Calculated properties

amorphous InGaZnO_x (In/Ga/Zn molar ratio 1/1/4), hydroxyl's O at interstitial H (charge +1) / r2SCAN ΔSCF (remark: a learned potential made the glass; some sites include a lasting rearrangement of the glass) / scatter (1σ) of the core-level O 1s binding-energy shift (over 15 sites): 0.48 eV